Computed values

* Zn2PBr (R3m): PET-OMat-S+D3(BJ) (machine-learned potential) GH 13.99 GPa, Young's modulus (Voigt–Reuss–Hill average) 37.10 GPa, C11 95.29 GPa, C12 43.87 GPa, C13 10.43 GPa, C33 41.82 GPa
* ordered CdS0.25Te0.25Se0.5 (Pm): Stillinger-Weber (force field) GH 29.17 GPa, Young's modulus (Voigt–Reuss–Hill average) 73.67 GPa, highest Gamma-point phonon wavenumber of the calculated cell 353.0 cm^-1, enthalpy of mixing ΔH_mix from the Pmm2 end members Cd4SSe3 and Cd4STe3 8.651 meV atom⁻¹, Poisson's ratio νH in the Hill approximation 0.263, longitudinal acoustic velocity (polycrystalline average) 4.020 km s⁻¹
* SnSi5C6 (Pm): PBEsol GH 158.1 GPa, Young's modulus (Voigt–Reuss–Hill average) 376.6 GPa, highest Gamma-point phonon wavenumber of the calculated cell 881.3 cm^-1, hole effective mass mh* harmonically averaged over directions 0.553 m_0
* Al3Ga4O12Sc (R3): SevenNet-l3i5 (machine-learned potential) GH 92.35 GPa, Young's modulus (Voigt–Reuss–Hill average) 240.7 GPa, highest Gamma-point phonon wavenumber of the calculated cell 707.7 cm^-1, enthalpy of mixing ΔH_mix from the R-3 end members AlGaO3 and ScGaO3 21.58 meV atom⁻¹, Poisson's ratio νH in the Hill approximation 0.303, longitudinal acoustic velocity (polycrystalline average) 8.032 km s⁻¹
* BaSrZnTeO6 (F-43m): PBEsol+U GH 67.35 GPa, Young's modulus (Voigt–Reuss–Hill average) 173.3 GPa, highest Gamma-point phonon wavenumber of the calculated cell 711.7 cm^-1, Poisson's ratio νH in the Hill approximation 0.286, longitudinal acoustic velocity (polycrystalline average) 5.785 km s⁻¹, shear sound speed (polycrystalline) 3.164 km s⁻¹
* Pb2TeS (P4/mmm): r2SCAN GH 28.68 GPa, Young's modulus (Voigt–Reuss–Hill average) 72.12 GPa, Poisson's ratio νH in the Hill approximation 0.257, longitudinal acoustic velocity (polycrystalline average) 3.376 km s⁻¹, shear sound speed (polycrystalline) 1.930 km s⁻¹, elastic Debye temperature θD 203.3 K
* Ti3MoCN (Imm2): PET-OMat-S (machine-learned potential) GH 69.35 GPa, Young's modulus (Voigt–Reuss–Hill average) 183.4 GPa, Poisson's ratio νH in the Hill approximation 0.323, longitudinal acoustic velocity (polycrystalline average) 6.812 km s⁻¹, shear sound speed (polycrystalline) 3.485 km s⁻¹, elastic Debye temperature θD 496.0 K
* ordered ZnGa0.5AlIn0.5O4 (C2/m): MACE-MPA-0+D3(BJ) (machine-learned potential) GH 78.68 GPa, Young's modulus (Voigt–Reuss–Hill average) 205.2 GPa, highest Gamma-point phonon wavenumber of the calculated cell 661.2 cm^-1, enthalpy of mixing ΔH_mix from the R-3m end members Zn2GaAl3O8 and Zn2GaIn3O8 34.13 meV atom⁻¹, Poisson's ratio νH in the Hill approximation 0.304, longitudinal acoustic velocity (polycrystalline average) 7.122 km s⁻¹
* Si4TiV (F222): PET-OMAD-S (machine-learned potential) GH 115.4 GPa, Young's modulus (Voigt–Reuss–Hill average) 276.5 GPa
* yttrium indium oxide (YInO3) (C2/m): SevenNet-0 (machine-learned potential) GH 26.53 GPa, Young's modulus (Voigt–Reuss–Hill average) 73.90 GPa, highest Gamma-point phonon wavenumber of the calculated cell 595.1 cm^-1
* ordered Ge2.5Si0.5N4 (I-4): MACE-MPA-0 (machine-learned potential) GH 95.35 GPa, Young's modulus (Voigt–Reuss–Hill average) 244.6 GPa, C11 268.6 GPa, C12 149.9 GPa, C13 145.7 GPa, C33 267.3 GPa
* Sn2GeSi21 (Cm): PET-OMat-S (machine-learned potential) GH 53.11 GPa, Young's modulus (Voigt–Reuss–Hill average) 130.1 GPa, highest Gamma-point phonon wavenumber of the calculated cell 483.3 cm^-1, enthalpy of mixing ΔH_mix from the Cm end members SnSi7 and GeSi7 -1.830 meV atom⁻¹
* HfTiV2O8 (Pm): MACE-MPA-0 (machine-learned potential) GH 22.56 GPa, Young's modulus (Voigt–Reuss–Hill average) 61.67 GPa, highest Gamma-point phonon wavenumber of the calculated cell 868.4 cm^-1, enthalpy of mixing ΔH_mix from the Pmc21 end members TiVO4 and HfVO4 3.612 meV atom⁻¹, Poisson's ratio νH in the Hill approximation 0.367, longitudinal acoustic velocity (polycrystalline average) 5.521 km s⁻¹
* Ga2PdPt5 (I4/mmm): MACE-MPA-0 (machine-learned potential) GH 61.76 GPa, Young's modulus (Voigt–Reuss–Hill average) 167.7 GPa, highest Gamma-point phonon wavenumber of the calculated cell 212.2 cm^-1, Poisson's ratio νH in the Hill approximation 0.358, longitudinal acoustic velocity (polycrystalline average) 4.107 km s⁻¹, shear sound speed (polycrystalline) 1.931 km s⁻¹
* ordered Mg0.2Zn0.8O (I-4): rigid-ion Morse (force field) GH 36.27 GPa, Young's modulus (Voigt–Reuss–Hill average) 100.4 GPa, C11 182.8 GPa, C12 116.7 GPa, C13 135.4 GPa, C33 164.0 GPa
* Sr2CoNiO5 (P4/mmm): SevenNet-0 (machine-learned potential) GH 39.78 GPa, Young's modulus (Voigt–Reuss–Hill average) 105.2 GPa, C11 171.4 GPa, C12 34.09 GPa, C13 73.59 GPa, C33 201.4 GPa
* FeMnNi2 (I-4m2): PET-OMat-S (machine-learned potential) (remark: not the ground state) GH 92.56 GPa, Young's modulus (Voigt–Reuss–Hill average) 174.8 GPa, C11 147.7 GPa, C12 49.81 GPa, C13 4.91 GPa, C33 87.79 GPa
* CN2Zr3 (I4/mmm): PET-MAD-S 1.6 (machine-learned potential) GH 149.9 GPa, Young's modulus (Voigt–Reuss–Hill average) 364.1 GPa, C11 400.0 GPa, C12 162.6 GPa, C13 79.09 GPa, C33 473.4 GPa
* AgAl6Nb4Si3Zn2 (Pmm2): PET-OMat-S (machine-learned potential) GH 78.22 GPa, Young's modulus (Voigt–Reuss–Hill average) 195.0 GPa, highest Gamma-point phonon wavenumber of the calculated cell 396.9 cm^-1
* zinc-blende cadmium telluride: PET-OMAD-S (machine-learned potential) GH 13.58 GPa, Young's modulus (Voigt–Reuss–Hill average) 36.67 GPa, C11 51.54 GPa, C12 35.43 GPa, C44 19.27 GPa, Poisson's ratio νH in the Hill approximation 0.350 [experiment: shear modulus = 14.2 GPa, Young's modulus = 36.5 GPa (polycrystal, 298 K, hot-pressed), C11 = 53.3 GPa (cubic, single crystal, 300 K, ultrasonic or resonance frequency), C12 = 36.8 GPa (cubic, single crystal), C44 = 20 GPa (single crystal), Poisson's ratio = 0.41 (zincblende)]
* La2OSSe (Pmn2_1): SevenNet-l3i5 (machine-learned potential) GH 21.56 GPa, Young's modulus (Voigt–Reuss–Hill average) 57.79 GPa, highest Gamma-point phonon wavenumber of the calculated cell 414.1 cm^-1, enthalpy of mixing ΔH_mix from the Pnma end members La2OS2 and La2OSe2 -5.546 meV atom⁻¹, Poisson's ratio νH in the Hill approximation 0.340, longitudinal acoustic velocity (polycrystalline average) 4.019 km s⁻¹
* Nb2CO (P-62m): MACE-MPA-0 (machine-learned potential) GH 61.00 GPa, Young's modulus (Voigt–Reuss–Hill average) 166.4 GPa, C11 279.2 GPa, C12 193.6 GPa, C13 140.4 GPa, C33 328.1 GPa
* ordered ReNi2Ga0.5Al0.5 (C2/m): PET-OMat-S (machine-learned potential) GH 63.30 GPa, Young's modulus (Voigt–Reuss–Hill average) 172.5 GPa
* AlPZr2 (Pmn2_1): PET-MAD-S 1.6 (machine-learned potential) GH 81.43 GPa, Young's modulus (Voigt–Reuss–Hill average) 201.2 GPa, highest Gamma-point phonon wavenumber of the calculated cell 380.3 cm^-1
* PbS2Sn (P4/mmm): SevenNet-0 (machine-learned potential) GH 21.38 GPa, Young's modulus (Voigt–Reuss–Hill average) 56.35 GPa, enthalpy of mixing ΔH_mix from the Fm-3m end members PbS and SnS 2.488 meV atom⁻¹, Poisson's ratio νH in the Hill approximation 0.318, longitudinal acoustic velocity (polycrystalline average) 3.582 km s⁻¹, shear sound speed (polycrystalline) 1.852 km s⁻¹
* GeMgO4Zn (Imma): rigid-ion Morse (force field) GH 87.95 GPa, Young's modulus (Voigt–Reuss–Hill average) 226.3 GPa, highest Gamma-point phonon wavenumber of the calculated cell 883.4 cm^-1
* BiSb2ScSe2Te4 (Pm): SevenNet-0 (machine-learned potential) GH 5.71 GPa, Young's modulus (Voigt–Reuss–Hill average) 14.86 GPa, highest Gamma-point phonon wavenumber of the calculated cell 189.4 cm^-1, enthalpy of mixing ΔH_mix from the P1 end members BiSb3Se2Te4 and BiSc3Se2Te4 3.900 meV atom⁻¹
* Al3As6Ga4Sb (I-4m2): PET-OMat-S (machine-learned potential) GH 36.14 GPa, Young's modulus (Voigt–Reuss–Hill average) 90.14 GPa, C11 113.6 GPa, C12 21.92 GPa, C13 42.58 GPa, C33 93.01 GPa
* O6Sr2TaTi (Fm-3m): SevenNet-0 (machine-learned potential) GH 79.10 GPa, Young's modulus (Voigt–Reuss–Hill average) 204.3 GPa, highest Gamma-point phonon wavenumber of the calculated cell 719.8 cm^-1, Poisson's ratio νH in the Hill approximation 0.291, longitudinal acoustic velocity (polycrystalline average) 6.466 km s⁻¹, shear sound speed (polycrystalline) 3.509 km s⁻¹
* AgCdIn2Mg12 (I4/mmm): MACE-MPA-0 (machine-learned potential) GH 16.14 GPa, Young's modulus (Voigt–Reuss–Hill average) 42.51 GPa, highest Gamma-point phonon wavenumber of the calculated cell 232.0 cm^-1, enthalpy of mixing ΔH_mix from the P4/mmm end members Mg6AgIn and Mg6CdIn 1.979 meV atom⁻¹
* C3Ge5 (P-43m): PET-OMAD-S (machine-learned potential) GH 87.14 GPa, Young's modulus (Voigt–Reuss–Hill average) 214.3 GPa, highest Gamma-point phonon wavenumber of the calculated cell 621.8 cm^-1, mixing energy relative to C and Ge in the Fd-3m structure 565.0 meV atom⁻¹, Poisson's ratio νH in the Hill approximation 0.230, empirically estimated Vickers hardness 13.16 GPa
* ordered CdTe0.25S0.75 (Pm-3m): PET-OMat-S (machine-learned potential) GH 29.31 GPa, Young's modulus (Voigt–Reuss–Hill average) 75.79 GPa, highest Gamma-point phonon wavenumber of the calculated cell 186.9 cm^-1, Poisson's ratio νH in the Hill approximation 0.293, longitudinal acoustic velocity (polycrystalline average) 4.064 km s⁻¹, shear sound speed (polycrystalline) 2.200 km s⁻¹